DFT results

crystal & system & functional & result \\
\hline
gaseous Cu(acac)(PMe3) & name: (acetylacetonato)(trimethylphosphine)copper & ωB97X-D3(BJ) & Cu–O distance (center to ligand) 1.985 Å; R_Cu–P 2.158 Å; O–Cu–O angle 95 degrees; smallest angle between Cu–O and Cu–P bonds at the same Cu atom 132 degrees; max. bond angle O-Cu-P 133 degrees \\
reactant complex of the gas-phase protolysis Cu(dmap)2 + HN(CH3)2 → Cu(N(CH3)2)(dmap) + Hdmap & doublet; Hdmap: 1-dimethylamino-2-propanol, dmap: 1-dimethylamino-2-propoxide & ωB97X-D3(BJ) & r(Cu–O) of the scissile bond 1.91 Å; MBO of the Cu–O bond that breaks in the reaction 1.03; r(H–N) of the scissile bond 1.01 Å; MBO of the H–N bond that breaks in the reaction 0.95; Cu-N internuclear distance for the bond formed in going from reactants to products 2.24 Å; MBO of the Cu–N bond that forms in the reaction 0.24 \\
product complex of the gas-phase ligand exchange Cu(dmap)2 + BCl3 → Cu(dmap)Cl + BCl2OCH(CH2N(CH3)2)(CH3) & doublet; dmap: 1-dimethylamino-2-propoxide & ωB97X-D3(BJ) & r(Cu–O) of the scissile bond 2.08 Å; MBO of the Cu–O bond that breaks in the reaction 0.27; r(B–Cl) of the scissile bond 4.00 Å; MBO of the B–Cl bond that breaks in the reaction 0.02; Cu-Cl internuclear distance for the bond formed in going from reactants to products 2.20 Å; MBO of the Cu–Cl bond that forms in the reaction 0.88 \\